| formula | space group | theory | computed E_g^dir [eV] |
|---|---|---|---|
| CdHgZnS3 | P3m1 | r²SCAN+D3(BJ) | 0.939 |